According to GGA-PBEsol, the Sc-Cu-Al compound ScCu2Al3 (space group P6/mmm) has a C33 of 237.4 GPa, a C44 of 82.74 GPa, a Hill-averaged Poisson ratio of 0.213, a longitudinal sound speed in the polycrystalline material of 6.869 km s⁻¹, a vt (polycrystal) of 4.149 km s⁻¹ and a θD from elastic constants of 548.4 K.
At the GGA-PBEsol level, Lu3S2Se (space group P-3m1) shows a C33 of 132.8 GPa, a C44 of 84.04 GPa, a direction-averaged Drude plasma frequency of 5.568 eV, an ωp (basal plane) of 5.706 eV, a bare c-axis plasma frequency ωp,c of 5.282 eV and a direction-averaged ρλ of 12.49 10⁻¹⁶ Ω m².
According to GGA-PBEsol, HfSn3S7Se (space group R3m) has a C33 of 82.58 GPa, a C44 of 22.90 GPa, a Hill-averaged Poisson ratio of 0.241, a longitudinal sound speed in the polycrystalline material of 3.821 km s⁻¹, a vt (polycrystal) of 2.232 km s⁻¹ and a θD from elastic constants of 257.4 K.
At the GGA-PBEsol level, BaLuCu2Ge2 (barium lutetium copper germanide) (space group P-3m1) shows a C33 of 103.7 GPa, a C44 of 35.45 GPa, a direction-averaged Drude plasma frequency of 3.240 eV, an ωp (basal plane) of 3.493 eV, a bare c-axis plasma frequency ωp,c of 2.664 eV and a direction-averaged ρλ of 23.21 10⁻¹⁶ Ω m².
According to rev-vdW-DF2, the In-La-Pt-Al compound InLaPt2Al2 (space group P-3m1) has a C33 of 116.6 GPa, a C44 of 39.93 GPa, a Hill-averaged Poisson ratio of 0.334, a longitudinal sound speed in the polycrystalline material of 4.079 km s⁻¹, a vt (polycrystal) of 2.039 km s⁻¹ and a θD from elastic constants of 249.5 K.
According to GGA-PBEsol, W2P3 (tungsten phosphide) (space group P-6m2) has a C33 of 458.5 GPa, a C44 of 96.16 GPa, a direction-averaged Drude plasma frequency of 3.228 eV, an ωp (basal plane) of 3.595 eV, a bare c-axis plasma frequency ωp,c of 2.324 eV and a direction-averaged ρλ of 23.82 10⁻¹⁶ Ω m².
At the HSE06 hybrid DFT level, BaRh2O6 (barium rhodium oxide) (space group P-31m) shows a C33 of 101.7 GPa, a C44 of 28.79 GPa, a Hill-averaged Poisson ratio of 0.336, a longitudinal sound speed in the polycrystalline material of 5.107 km s⁻¹, a vt (polycrystal) of 2.536 km s⁻¹ and a θD from elastic constants of 347.1 K.
At the GGA-PBEsol level, KInO2 (potassium indium oxide) (space group P6_3/mmc) shows a C33 of 165.8 GPa, a C44 of 37.80 GPa, a Hill-averaged Poisson ratio of 0.279, a longitudinal sound speed in the polycrystalline material of 5.519 km s⁻¹, a vt (polycrystal) of 3.056 km s⁻¹ and a θD from elastic constants of 416.3 K.
According to GGA-PBEsol, CHf4N2 (space group I-4m2) has a C33 of 442.9 GPa, a C44 of 120.5 GPa, a Hill-averaged Poisson ratio of 0.288, a longitudinal sound speed in the polycrystalline material of 5.320 km s⁻¹, a vt (polycrystal) of 2.903 km s⁻¹ and a θD from elastic constants of 406.7 K.
At the GGA-PBEsol level, CN2V6 (space group P-31m) shows a C33 of 462.5 GPa, a C44 of 146.0 GPa, a Hill-averaged Poisson ratio of 0.285, a longitudinal sound speed in the polycrystalline material of 8.718 km s⁻¹, a vt (polycrystal) of 4.783 km s⁻¹ and a θD from elastic constants of 729.1 K.
At the HISS level, Li2HgSiSe4 (space group I-42m) shows a C33 of 49.25 GPa, a C44 of 18.83 GPa, a Hill-averaged Poisson ratio of 0.307, a longitudinal sound speed in the polycrystalline material of 3.628 km s⁻¹, a vt (polycrystal) of 1.916 km s⁻¹ and a θD from elastic constants of 222.2 K.
At the GGA-PBEsol level, Br4Cs2I2Ti (space group I4/mmm) shows a C33 of 14.81 GPa, a C44 of 7.84 GPa, a highest zone-center phonon frequency of the computed cell of 252.5 cm-1, a Hill-averaged Poisson ratio of 0.271, a longitudinal sound speed in the polycrystalline material of 2.049 km s⁻¹ and a vt (polycrystal) of 1.149 km s⁻¹.
At the GGA-PBEsol level, YAu2Si2 (yttrium gold silicide) (space group I4/mmm) shows a C33 of 206.5 GPa, a C44 of 64.63 GPa, a Hill-averaged Poisson ratio of 0.333, a longitudinal sound speed in the polycrystalline material of 4.443 km s⁻¹, a vt (polycrystal) of 2.223 km s⁻¹ and a θD from elastic constants of 283.4 K.
According to DFT-LDA, Cl3P (space group P6_3) has a C33 of 14.77 GPa, a C44 of 8.38 GPa and a Hill-averaged Poisson ratio of 0.293.
According to HISS, Ag2MgSe4Si (space group I-42m) has a C33 of 70.05 GPa, a C44 of 21.83 GPa, a highest zone-center phonon frequency of the computed cell of 436.6 cm-1, a Hill-averaged Poisson ratio of 0.356, a longitudinal sound speed in the polycrystalline material of 3.989 km s⁻¹ and a vt (polycrystal) of 1.888 km s⁻¹.
At the GGA-PBEsol level, BeAg2TiSe4 (space group I-4) shows a C33 of 79.30 GPa, a C44 of 12.87 GPa, a Hill-averaged Poisson ratio of 0.407, a longitudinal sound speed in the polycrystalline material of 3.885 km s⁻¹, a vt (polycrystal) of 1.535 km s⁻¹ and a θD from elastic constants of 183.4 K.
At the HSE06 hybrid DFT level, the Sr-Mg-Au-Sn compound SrMgAu2Sn (space group I-4m2) shows a C33 of 88.99 GPa, a C44 of 22.83 GPa, a Hill-averaged Poisson ratio of 0.348, a longitudinal sound speed in the polycrystalline material of 3.272 km s⁻¹, a vt (polycrystal) of 1.579 km s⁻¹ and a θD from elastic constants of 182.0 K.
According to GGA-PBEsol, the Y-Au-Zn compound Y2Au3Zn (space group R-3m) has a C33 of 181.2 GPa, a C44 of 32.93 GPa, a direction-averaged Drude plasma frequency of 4.645 eV, an ωp (basal plane) of 4.461 eV, a bare c-axis plasma frequency ωp,c of 4.991 eV and a direction-averaged ρλ of 11.49 10⁻¹⁶ Ω m².
At the GGA-PBEsol level, Zr2AlO (space group P63/mmc) shows a C33 of 235.0 GPa, a C44 of 100.2 GPa, a Hill-averaged Poisson ratio of 0.276, a longitudinal sound speed in the polycrystalline material of 6.532 km s⁻¹, a vt (polycrystal) of 3.635 km s⁻¹ and a θD from elastic constants of 481.1 K.
According to HSE06 hybrid DFT, YRu2In2C (yttrium ruthenium indium carbide) (space group P4/mmm) has a C33 of 186.6 GPa, a C44 of 71.28 GPa, a Hill-averaged Poisson ratio of 0.258, a longitudinal sound speed in the polycrystalline material of 5.574 km s⁻¹, a vt (polycrystal) of 3.186 km s⁻¹ and a θD from elastic constants of 406.3 K.
At the SOGGA level, the Zr-Ag-Au-Zn compound Zr2AgAuZn2 (space group P-6m2) shows a C33 of 181.3 GPa, a C44 of 37.73 GPa, a Hill-averaged Poisson ratio of 0.308, a longitudinal sound speed in the polycrystalline material of 4.543 km s⁻¹, a vt (polycrystal) of 2.394 km s⁻¹ and a θD from elastic constants of 309.7 K.
At the DFT-LDA level, SiTe2 (space group I-42d) (remark: doubtful: it relaxed to a cell whose proportions differ from the given one's by over 8%) shows a C33 of 36.40 GPa, a C44 of 26.68 GPa, a Hill-averaged Poisson ratio of 0.257, a longitudinal sound speed in the polycrystalline material of 2.433 km s⁻¹, a vt (polycrystal) of 1.391 km s⁻¹ and a θD from elastic constants of 146.8 K.
According to GGA-PBEsol, Ti6GaAs2 (space group P-62m) has a C33 of 195.1 GPa, a C44 of 88.00 GPa, a Hill-averaged Poisson ratio of 0.273, a longitudinal sound speed in the polycrystalline material of 6.438 km s⁻¹, a vt (polycrystal) of 3.599 km s⁻¹ and a θD from elastic constants of 476.0 K.
At the GGA-PBEsol level, TaNb2MoP4 (space group P3m1) shows a C33 of 437.9 GPa, a C44 of 200.4 GPa, a Hill-averaged Poisson ratio of 0.240, a longitudinal sound speed in the polycrystalline material of 6.968 km s⁻¹, a vt (polycrystal) of 4.076 km s⁻¹ and a θD from elastic constants of 543.6 K.
At the GGA-PBEsol level, K2Mg2PAs (space group P4mm) shows a C33 of 44.67 GPa, a C44 of 14.71 GPa, a Hill-averaged Poisson ratio of 0.227, a longitudinal sound speed in the polycrystalline material of 4.779 km s⁻¹, a vt (polycrystal) of 2.840 km s⁻¹ and a θD from elastic constants of 318.2 K.
According to HSE06+D3(BJ), Hf2Se3Te (space group P3m1) has a C33 of 59.93 GPa, a C44 of 19.47 GPa and a Hill-averaged Poisson ratio of 0.196.
According to rVV10, Mo2S7SeTa2 (space group P3m1) has a C33 of 57.24 GPa, a C44 of 8.92 GPa and a Hill-averaged Poisson ratio of 0.278.
At the GGA-PBEsol level, CNPt2Zr4 (space group P-3m1) shows a C33 of 322.7 GPa, a C44 of 82.70 GPa, a Hill-averaged Poisson ratio of 0.340, a longitudinal sound speed in the polycrystalline material of 5.183 km s⁻¹, a vt (polycrystal) of 2.551 km s⁻¹ and a θD from elastic constants of 341.0 K.
According to GGA-PBEsol, NiZnAl4 (space group I41/amd) has a C33 of 175.8 GPa, a C44 of 60.55 GPa, a Hill-averaged Poisson ratio of 0.273, a longitudinal sound speed in the polycrystalline material of 6.494 km s⁻¹, a vt (polycrystal) of 3.631 km s⁻¹ and a θD from elastic constants of 478.2 K.
According to HSE06 hybrid DFT, Y2IrPdC (yttrium iridium palladium carbide) (space group P4/mmm) has a C33 of 512.8 GPa, a C44 of 32.38 GPa, a Hill-averaged Poisson ratio of 0.291, a longitudinal sound speed in the polycrystalline material of 4.963 km s⁻¹, a vt (polycrystal) of 2.692 km s⁻¹ and a θD from elastic constants of 336.1 K.
At the HSE06 hybrid DFT level, N2OTi2 (space group I4/mmm) shows a C33 of 283.7 GPa, a C44 of 31.75 GPa and a Hill-averaged Poisson ratio of 0.373.
According to SG4, Mg5PdSn (space group P4/mmm) has a C33 of 82.00 GPa, a C44 of 38.45 GPa, a Hill-averaged Poisson ratio of 0.250, a longitudinal sound speed in the polycrystalline material of 5.010 km s⁻¹, a vt (polycrystal) of 2.893 km s⁻¹ and a θD from elastic constants of 346.9 K.